DFT results

formula  symmetry  system  observed  functional  result
GaSb (gallium antimonide)  -  slab model of the (110) surface, thickness of about 9 Å, with substitution of the outermost Sb by P  -  DFT-LDA  EA 4.75 eV
gamma-indium monoselenide  R3m, No. 160  -  band gap = 1.32 eV (rhombohedral, indirect)  HSE06@PBE  calculated Eg 1.00 eV